Computed values

compound & system & functional & remark & partial charge of the attacked calcium from Bader analysis [e] & Bader charge on the leaving O atom [e] \\
\hline
amorphous CaMgSi2O6 & reaction Ca-O + NH3 → Ca-NH2 + H-O of one molecule with one Ca-O bond, at one 2.31 Å bond picked for a low transition state and for a low product, with the attacked Ca bonded to 6 O, and the leaving O to 1 Si and 2 Ca at angles of 108° and 132° to the bond, before the molecule comes & r²SCAN+rVV10 & a learned potential made the glass & 1.66 & -1.56 \\